At the PET-OMat-S (machine-learned potential) level, Ni3B2 (space group P4/mbm) (at a pressure of 6 GPa) shows a V/N of 8.3 Å3/atom.